A Rb substitutional on K (6-fold site) in GaK3O3 (C2/m) (1 in 12) was studied in PBE, where its computed widest band gap in the vicinity of the Fermi level equals 2.881 eV and its computed gap between the highest occupied and lowest unoccupied levels equals 2.881 eV. Pb substituting for In (site 4 of 4) in In2GaN3 (P3m1) (8.33% Pb) was studied in PBE, where its computed gap between the highest occupied and lowest unoccupied levels equals 0.000 eV. ordered Ga2AsBr0.5Cl0.5 (Pm) was studied in PBEsol, where its ΔE_f equals -0.27 eV atom⁻¹. ordered Cd0.5Hg0.5S0.5Te0.5 (P2) was studied in PBE, where its unit-cell parameter a equals 7.793 Å, its b equals 4.343 Å and its unit-cell edge length c equals 10.03 Å. Within WC, ilmenite SnMgO3 is found to have an electron band mass of 0.28 m0. Within PBE, the (100) surface of SnSiO4 (Pmn21) (7.4 Å film) (remark: doubtful: it includes the strain energy of another functional's geometry) is found to have a specific surface energy of 1.30 J/m². Neutral interstitial O in ordered Mg0.5Hg0.5Se0.5Te0.5 (P3m1) (36-atom cell, from the pure elements) was studied in SevenNet-0 (machine-learned potential), where its E_f equals -1.26 eV. An O substitutional on B in Nb3B2 (P4/mbm) (1 in 12) was studied in r2SCAN, where its substitution energy E_sub equals -0.37 eV. Zn substituting for Al in zinc-blende AlP (F-43m) (1 in 27) was studied in PBE, where its unit-cell parameter a equals 5.506 Å, its avg. dopant–NN distance (4 neighbors) equals 2.388 Å and its change in cell volume per atom equals -0.040 %. A (111) slab of LuMg3 (Pm-3m) (10.4 Å film) was studied in PET-OMat-S (machine-learned potential), where its specific surface energy equals 0.77 J/m². A neutral S-on-Se antisite (site 1 of 3) in ordered In0.75Ga0.25Se0.75S0.25 (P3m1) (32-atom cell, from the pure elements) was studied in PBE+D3(BJ), where its E_f equals -0.29 eV. A neutral In interstitial in YInN2 (P4/mmm) (32-atom cell, from the pure elements) was studied in PBEsol (remark: doubtful), where its E_f equals 6.09 eV.